Sn2Te3 (#62) by HSE06+D3 → net magnetization 0.00 μ_B/atom
HfNb2C2 (R-3m) by r2SCAN → net magnetization 0.00 μ_B/atom
Ti4ZnN2 (#194) by r2SCAN (remark: the magnetic order is undecided) → net magnetization 0.10 μ_B/atom
Sr5P8 (#12) by r2SCAN+rVV10 → net magnetization 0.00 μ_B/atom
BaCu (P63/mmc) by vdW-DF3-opt2 → net magnetization 0.00 μ_B/atom
Zr2SnO6 (P-31m) by B3LYP → net magnetization 0.00 μ_B/atom
AgPS (#62) by r2SCAN+D4 → net magnetization 0.00 μ_B/atom
SrSCl (Immm) by r2SCAN+rVV10 → net magnetization 0.00 μ_B/atom